DFT results

When the (100) surface of MgHg3Se4 (space group P-43m) (ending in half a plane of Hg over 2 Se) is calculated with r2SCAN+rVV10, the average surface stress (f_xx + f_yy)/2 (positive in tension) is 0.2 N/m.

When a tetragonal NaS₂(001) slab (space group #122) (outermost layer Na, subsurface 2 S and 2 S, from the bulk band edges) is calculated with r2SCAN meta-GGA, the ionisation energy is 4.58 eV.

When magnesium incorporated on the indium sublattice in orthorhombic In₂BaSe₄ (space group #70) (site 32h at 0.09 0.3 0.25) is calculated with HSE06 hybrid DFT (remark: further charges may be stable), the (0/−1) defect level above the top of the valence band is 0.30 eV and the (0/−1) defect level below the bottom of the conduction band is 2.37 eV.

When Sn on Bi's site in BaBiBS4 (space group C2/m) is calculated with HSE06 hybrid DFT, the (+1/−1) defect level above the top of the valence band is 1.23 eV and the (+1/−1) defect level below the bottom of the conduction band is 1.56 eV.

When fluorine incorporated on the oxygen sublattice in weberite-type Ca₂Sb₂O₇ (site 8h at 0 0.09 0.27, in the growth that favours it most) is calculated with r2SCAN with HSE06 band edges, the formation energy with the Fermi level at midgap is -0.51 eV.

When Pm on Ge's site in BaGeSiS4 (space group P21/m) is calculated with HSE06 hybrid DFT (remark: 4f levels left out), the (+1/0) defect level above the top of the valence band is 2.80 eV, the (+1/0) defect level below the bottom of the conduction band is 0.60 eV, the (0/−1) defect level above the top of the valence band is 3.04 eV and the (0/−1) defect level below the bottom of the conduction band is 0.36 eV.

When chlorine incorporated on the oxygen sublattice in anatase (TiO₂) is calculated with r2SCAN with HSE06 band edges, the (+1/0) defect level below the bottom of the conduction band is 0.00 eV.

We ran r2SCAN meta-GGA on a rhombohedral AlPd₃Ca₂(011̄2) slab (space group #166) (outermost layer PdAl, subsurface Ca) and found that its WF is 3.84 eV.

When a randomly substituted solid solution of V₃Si₀.₂₅Ir₀.₇₅ (space group #223) is calculated with r2SCAN meta-GGA, the ΔE_mix is 3.9 meV per atom, the interaction parameter Ω is 0.082 eV per shared site, the net spin magnetic moment per atom is 0.00 μB/atom, the D_calc is 9.51 g/cc and the relative excess volume V^E/V_Vegard is -0.1 %.

We ran HSE06 hybrid DFT on the (010) surface of Y2Se3 (space group Fddd) (ending in Y2Se3 over Y2Se3, from the bulk band edges) and found that its ionisation energy is 5.82 eV.

We ran r2SCAN with HSE06 band edges on phosphorus incorporated on the nitrogen sublattice in monoclinic Y₂C₃N₆ (space group #12) (site 4i at 0.01 0 0.24, in equilibrium with the phases into which the crystal would decompose) (remark: further charges may be stable) and found that its formation energy at the VBM for charge state +4 is 1.57 eV, its formation energy at the VBM for charge state +3 is 2.12 eV, its formation energy at the VBM for charge state +2 is 1.96 eV, its formation energy at the VBM for charge state +1 is 3.00 eV and its formation energy at the VBM for charge state 0 is 4.16 eV.

When a cadmium-site vacancy in tetragonal ordered Hg₀.₄Cd₀.₄Zn₀.₂Se (space group #119) is calculated with HSE06 hybrid DFT, the (+2/0) defect level above the top of the valence band is 0.38 eV, the (+2/0) defect level below the bottom of the conduction band is 0.40 eV, the (0/−2) defect level above the top of the valence band is 0.46 eV and the (0/−2) defect level below the bottom of the conduction band is 0.33 eV.

When a monoclinic MoSr₃N₄(001) slab (space group #15) (outermost layer Sr, subsurface N) is calculated with r2SCAN meta-GGA, the surface energy is 0.75 J m⁻².

We ran r2SCAN meta-GGA on a tetragonal AuCuHf₂(100) slab (space group #99) (outermost layer half a layer of HfCu, subsurface HfAu) and found that its surface energy is 2.17 J m⁻².

When an α-Ca₃N₂(111) slab (outermost layer 3 Ca, subsurface 3 Ca and 3 Ca, from the bulk band edges) is calculated with r2SCAN meta-GGA, the ionisation energy is 2.48 eV.

When the (001) surface of NbRh2Cu (space group P4/mmm) (ending in half a plane of Rh over NbCu) is calculated with r2SCAN meta-GGA, the surface energy is 2.71 J m⁻².

We ran DD-RSH-CAM on interstitial Cu in trigonal Te (space group P3121) and found that its (+1/0) defect level above the top of the valence band is 0.45 eV and its (+1/0) defect level below the bottom of the conduction band is 0.00 eV.

We ran HSE06 hybrid DFT on a fluorine interstitial defect in monoclinic HfO₂ (remark: F_i(+1) can rearrange into a lower defect; F_i can rearrange into a lower defect) and found that its total magnetization for charge state q = +1 is 2 μ_B.

When an oxygen-site vacancy in rhombohedral Bi₃LuO₆ (space group #148) (site 18f at 0.02 0.17 0.87) is calculated with r2SCAN with HSE06 band edges (remark: further charges may be stable), the ZPL for capture of a valence-band hole (initial charge state 0) is 2.24 eV, the reorganization energy for hole capture by the q = 0 defect is 0.76 eV, the ⟨ħω⟩ (h⁺ capture, initial q = 0) is 39 meV, the classical barrier for nonradiative hole capture in charge state 0 is 0.72 eV, the vertical emission energy for radiative hole capture by the 0 state is 1.48 eV and the emission FWHM at 300 K for hole capture in charge state 0 is 0.51 eV.

When the oxygen self-interstitial in tetragonal TiZn₂O₄ (space group #95) is calculated with r2SCAN with HSE06 band edges, the (+2/+1) defect level above the top of the valence band is 0.78 eV, the (+2/+1) defect level below the bottom of the conduction band is 3.38 eV, the (0/−1) defect level above the top of the valence band is 2.65 eV, the (0/−1) defect level below the bottom of the conduction band is 1.51 eV, the (−1/−2) defect level above the top of the valence band is 2.96 eV and the (−1/−2) defect level below the bottom of the conduction band is 1.20 eV.

We ran r2SCAN+U on the (010) surface of SrFe(PO4)F2 (space group P21/c) (ending in O over Sr) and found that its local magnetic moment of the topmost Fe atoms is 4.01 μ_B.

When a neutral oxygen-site vacancy in orthorhombic Ti₄C₃O (space group #65) (O-rich) is calculated with r2SCAN meta-GGA, the unrelaxed formation energy E_f is 5.32 eV and the change in total magnetic moment is 0.0 μ_B.

We ran r2SCAN+rVV10 on monoclinic MoZnO₄ (space group #15) and found that its computed bandgap in the monolayer limit is 3.35 eV and its computed lowest single-layer direct bandgap is 3.57 eV.

When InGeIBr4 (space group C2/m) is calculated with r2SCAN+rVV10, the In–Br nearest-neighbor distance is 2.48 Å and the Ge–I nearest-neighbor distance is 2.75 Å.

We ran r2SCAN+rVV10 on a neutral cadmium-site vacancy in tetragonal ordered CdSe₀.₅S₀.₅ (space group #122) (Cd-rich) and found that its E_f is 3.88 eV.

We ran r2SCAN meta-GGA on a TiP-type ZrAs(101̄1) slab (outermost layer Zr, subsurface As) and found that its WF is 3.19 eV.

When He migration by the interstitial mechanism in MoS2 (bulk 2H, charge 0) is calculated with CCSD(T) embedded in RPA+ (remark: The program warned of gap_may_close; this method missed its lab check), the migration energy within the (0 0 1) plane is 0.89 eV.

When nitrogen incorporated on the oxygen sublattice in tetragonal NbGaSr₂O₆ (space group #87) (site 4e at 0 0 0.25) is calculated with r2SCAN with HSE06 band edges, the emission linewidth at 300 K for electron capture by the 0 charge state is 0.72 eV.

We ran r2SCAN+rVV10 on a monoclinic ScAs₃S₆(100) slab (space group #11) (outermost layer As, subsurface 2 S) and found that its Δz of surface As (positive away from the slab center) is -0.04 Å.

We ran r2SCAN with HSE06 band edges on silicon incorporated on the aluminum sublattice in olivine-type Al₂MgS₄ (site 4c at 0.41 0.25 0.91) (remark: further charges may be stable) and found that its (+1/−1) defect level above the top of the valence band is 3.24 eV and its (+1/−1) defect level below the bottom of the conduction band is 0.83 eV.

We ran HSE06 hybrid DFT on the (010) surface of Rb2ZnH4 (space group Pnma) (ending in H over Rb2ZnH2, from the bulk band edges) and found that its E_vac − E_CBM is 0.47 eV.

When phosphorus incorporated on the carbon sublattice next to chlorine incorporated on the carbon sublattice in 4H-SiC is calculated with r2SCAN meta-GGA, the (+3/+2) defect level above the top of the valence band is 1.29 eV, the (+2/+1) defect level above the top of the valence band is 1.88 eV, the (+1/0) defect level above the top of the valence band is 2.09 eV and the (0/−1) defect level above the top of the valence band is 2.61 eV.